Ga4NPAs2 (Pmm2), S substituting for P, 1 in 4 / r2SCAN meta-GGA / ΔE$_{sub}$ -0.2 eV
Nb$_{3}$Se (Pm$\bar{3}$n) / rSCAN / electronic DOS in a window of about ±0.4 eV centered on the Fermi energy 0.520 states/eV per atom
Heusler NbRu$_{2}$Al / DFT-LDA / electronic DOS in a window of about ±0.4 eV centered on the Fermi energy 0.128 states/eV per atom
VCr$_{8}$ (I4/mmm) / MACE-MPA-0 (machine-learned potential) / c$_{44}$ 92.87 GPa / VRH Poisson's ratio 0.273 / polycrystalline longitudinal sound velocity 7.370 km/s / polycrystalline shear wave velocity 4.120 km/s / Debye temperature from elastic constants 597.0 K
Mg2CdZnO4 (P4/mmm), neutral O vacancy (next to 1 Cd, 3 Mg and 2 Zn), 32-atom cell, from the pure elements / DFT-LDA (remark: doubtful: it includes the strain energy of another functional's geometry) / energy of formation 4.6 eV
BaTa$_{2}$O$_{6}$(110) (C2/m), 14.3 Å thick film / DFT (PBEsol) / γ$_{surf}$ 0.7 J/m²
HfSn$_{2}$S$_{6}$, point defect Bi$_{Sn}$ in a sheet, substitution level 1/8 / DFT-LDA (remark: doubtful) / work function Φ 6.8 eV
LaB$_{2}$C (R$\bar{3}$m), point defect Vac$_{La}$[0] (3-fold site), supercell size: 48 atoms / r2SCAN+SOC / electronic DOS in a window of about ±0.4 eV centered on the Fermi energy 0.281 states/eV per atom
AuCuAlInTe$_{4}$ (C2) / DFT (PBEsol) / energy of mixing ΔE$_{mix}$ (reference states: AuCuIn$_{2}$Te$_{4}$ and AuCuAl$_{2}$Te$_{4}$, both in space group I$\bar{4}$) 5.632 meV/atom
LaTl5Te4 (C2/m), (100) surface, 9.9 Å film / HSE06 hybrid DFT / γ$_{surf}$ 0.1 J/m²
PdAu$_{4}$In (P$\bar{1}$) / PBEsol+DMFT / calculated electronic band gap 0.0 eV
TaCu$_{2}$Al(110) (P4/mmm), 10.1 Å thick film / r2SCAN+SOC / γ$_{surf}$ 2.0 J/m²
PrTiGe(100) (P4/nmm), 8.0 Å thick film / PBEsol+DMFT / largest paramagnetic-state d-shell local moment at long times 0.430 Bohr magnetons / largest instantaneous d-shell moment m$_{inst}$ 1.701 Bohr magnetons / quasiparticle mass renormalisation 1.253
Rb$_{2}$PdF$_{3}$Cl(110) (Amm2), 3.5 Å thick film / HISS / calculated electronic band gap 5.4 eV
BaCu$_{4}$P$_{2}$(110) (C2/m), 7.6 Å thick film / DFT-LDA (remark: doubtful: this method may have relaxed the cell to another structure than the given one) / work function Φ 4.1 eV
Mg4ScZn5 (P4/mmm), (110) surface, 4.6 Å film / r2SCAN meta-GGA (remark: doubtful: the cells may differ in a second way, such as a distortion that only some of them made, so their differences needn't come from the stated change) / geometric slab thickness excluding atomic radii 3.309 angstrom
HfZrTiTe$_{6}$ (Cm) / r2SCAN+D3(BJ) / average interlayer spacing 6.661 angstrom
Rb$_{2}$Na$_{4}$AsP (Pmm2) / HLE16 (remark: doubtful) / mean high-frequency relative permittivity 5.141 / mean long-wavelength refractive index 2.267
Cd$_{3}$Zn$_{5}$Se$_{8}$ (Pmm2), point defect Vac$_{Cd}$[0] (site 1 of 3), supercell size: 32 atoms / HSE06 hybrid DFT / calculated width of the largest electronic gap close to E$_{F}$ 1.811 eV / calculated occupied-unoccupied gap 0.000 eV
Au3Zn7Cu (Cm) / BLYP (remark: doubtful: it includes the strain energy of another functional's geometry) / energy of mixing ΔE$_{mix}$ (reference states: Au$_{3}$Cu$_{8}$ and Au$_{3}$Zn$_{8}$, both in space group C2/m) -31.39 meV/atom
SnGe2Si4 (P1), As substituting for Sn (next to 1 Ge, 1 Si and 2 Sn), 1 in 4 / mBEEF / electronic DOS in a window of about ±0.4 eV centered on the Fermi energy 0.188 states/eV per atom
Fe7InC2 (Fm-3m) / r2SCAN meta-GGA / mean atomic volume 12 A^3/atom
SrTeO$_{4}$ (C2/c) / DFT-LDA / calculated electronic band gap 1.4 eV
FrNaTe (P4/nmm) / DFT (PBEsol) / mean atomic volume 40 A^3/atom